Computed values

Compound	Symmetry	Case	Functional	Computed band gap [eV]	observed
InAsS3Se	P1, No. 1	-	HSE06	2.61	-
w-BN	P63mc, No. 186	-3% strain applied along the [11-20] axis	QSGW	6.98	unstrained BN (phase not stated): band gap 6.4 eV (300 K, indirect)
InSc2N3	P21/m, No. 11	-	PBEsol	1.18	-
AlInCu2S4	I-42m, No. 121	-3% strain applied along the [001] axis	HSE06	1.75	-
27R-SiC	R3m, No. 160	-2% strain applied along the [0001] axis	HSE06	2.82	unstrained SiC (4H, P63mc): band gap 3.1 eV (298 K)
PtTiS2Se2	P-3m1, No. 164	-	r2SCAN+rVV10	0.00	-
AuIn2ScO6	P-1, No. 2	-	HSE06	3.36	-
Ga4AlN2As3	R3m	on the lattice of Ga4AlN2P3	HSE06	0.00	-